First-principles data

Task: estimate the r²SCAN+rVV10 result for the reaction Si-O + HF → Si-F + H-O of one molecule with one Si-O bond in amorphous Zn2SiO4 (at one 1.65 Å bond picked as typical, with the attacked Si bonded to 4 O, and the leaving O to 1 Si and 2 Zn at angles of 117° and 134° to the bond) (remark: a learned potential made the glass; other bonds change too).
Answer: ZPE correction to the reaction energy (from the gas-phase molecule and pristine glass) 0.13 eV

Q: What does r²SCAN+rVV10 give for the etch step NF3(g) → 3 F (each on 1 Ti) + N (on 2 Si and 1 Ti) (NF3 breaking its N-F bond) on bare C54-TiSi2(001) (1.57 nm² cell) (remark: other bonds change too; the surface is metastable, as it has a lower form)?
A: The ZPE(product) − ZPE(separated reactants) is -0.03 eV.

Q: What does r²SCAN+rVV10 give for the etch step *AlH + *H → AlH2(g) (the Al is an adatom, and takes H from the terrace) on Al(111) with 0.9 H per nm² on its terrace (1.10 nm² cell) (remark: the initial surface has a lower form; the open-shell product is less sure)?
A: The zero-point correction to the reaction energy to the separated products is -0.08 eV.

Q: What does r²SCAN+rVV10 give for the etch step *NbBr3 + *Br → NbBr4(g) (the Nb is an adatom, and takes Br from the terrace) on Nb(110) with 3.3 Br per nm² on its terrace (1.23 nm² cell) (remark: other bonds change too; the open-shell product is less sure)?
A: The zero-point correction to the reaction energy to the separated products is -0.03 eV.

Q: What does r²SCAN+rVV10 give for the ligand transfer O* + SF4 → O-SF3* + F*, which hands F to a top Hf atom (originally bonded to 6 O) on bare monoclinic HfO2(-111) (1.31 nm² cell)?
A: The ZPE(product) − ZPE(separated reactants) is 0.02 eV.

Task: estimate the r²SCAN+rVV10 result for the reaction 2 Bi (top layer) → Bi2(g) + a dimer vacancy (desorption of a group V dimer) at the two atoms of one dimer (bare Bi and bare Bi) on clean Si(001)-(2×1) under +3.0% biaxial strain (periodic surface cell, 2.51 nm²) (remark: its electronic state is in doubt).
Answer: zero-point energy correction to the reaction energy to the separated products -0.07 eV

Q: What does r²SCAN+rVV10 give for the etch step (*O)2SiF2 + HCl(g) + H2O(g) → (*O)SiClF2 + *OH + H2O(g) (HCl breaking the Si-O back bond, with H2O as the proton's relay) on α-quartz SiO₂(0001) slab at a geminal hydroxyl coverage of 9.7 OH/nm² (supercell cross-section 1.44 nm²)?
A: The vibrational zero-point energy of the separated products relative to that of the separated reactants is 0.13 eV.

Q: What does r²SCAN+rVV10 give for the reaction Y-O + HF → Y-F + H-O of one molecule with one Y-O bond in amorphous Y2O3 (at one 2.18 Å bond picked for a low product, with the attacked Y bonded to 6 O, and the leaving O to 3 Y at angles of 98° and 110° to the bond) (remark: a learned potential made the glass; other bonds change too; the molecule falls apart with no barrier; the attacked bond doesn't fully break)?
A: The ZPE correction to the reaction energy (from the gas-phase molecule and pristine glass) is 0.08 eV.